Calculated properties

Formula & Space group & System & Theory & Remark & E$_f$ [eV] \\
\hline
Sn$_2$Si$_6$C$_7$Ge & R3m & neutral C-site vacancy ($\mathrm{V_{C}}$) (site 6 of 7), 48-atom host supercell, chemical potentials taken from the elemental phases & r2SCAN+SOC & doubtful: it includes the strain energy of another functional's geometry & 3.75 \\
NiZn$_6$ & Cmcm & neutral Zn-site vacancy ($\mathrm{V_{Zn}}$) (next to 2 Ni and 9 Zn), Ni-rich case, periodic cell with 28 atoms & PET-OMat-S (machine-learned potential) & - & 0.69 \\
Al$_6$N$_2$P$_3$As & Cm & neutral P-site vacancy ($\mathrm{V_{P}}$) (site 2 of 3), 36-atom host supercell, chemical potentials taken from the elemental phases & LDA & doubtful: it includes the strain energy of another functional's geometry & 3.13 \\
Ti3Al & P63/mmc & neutral Al-on-Ti antisite, 24-atom cell, Al-rich & TPSS & doubtful: it includes the strain energy of another functional's geometry & -0.58 \\
Ca$_2$Cu$_4$PtGe$_3$ & P$\bar{4}$m2 & neutral Pt-on-Ge antisite defect ($\mathrm{Pt_{Ge}}$) (4-fold site), 30-atom host supercell, chemical potentials taken from the elemental phases & PET-OMAD-S (machine-learned potential) & - & -0.21 \\
Sc$_3$AuO$_6$ & P$\bar{1}$ & neutral O-site vacancy ($\mathrm{V_{O}}$) (next to 4 Sc), 30-atom host supercell, chemical potentials taken from the elemental phases & HSE06 & - & 2.74 \\
In$_3$Al$_4$AsSb$_6$ & R3m & neutral Sb self-interstitial ($\mathrm{Sb_{i}}$), 42-atom host supercell, chemical potentials taken from the elemental phases & LDA & doubtful: it includes the strain energy of another functional's geometry & 2.54 \\
ZrAuCu$_4$ & F$\bar{4}$3m & neutral Au-on-Cu antisite defect ($\mathrm{Au_{Cu}}$), 24-atom host supercell, chemical potentials taken from the elemental phases & MACE-MPA-0 (machine-learned potential) & - & 0.04 \\